Within HSE06+SOC, Sr3SbN (P63/mmc) is found to have an undoped thermopower S at 900 K with relaxation time inversely proportional to the DOS of 624 μV K⁻¹. Within r2SCAN+SOC, Cu2GaAlO4 (P-3m1) is found to have an undoped thermopower S at 900 K with relaxation time inversely proportional to the DOS of -897 μV K⁻¹.